We ran r2SCAN meta-GGA on V3TiC2Ge2 (space group P3m1) (remark: doubtful) and found that its density of states N(E) averaged over approximately EF ± 0.2 eV is 0.578 states/eV per atom.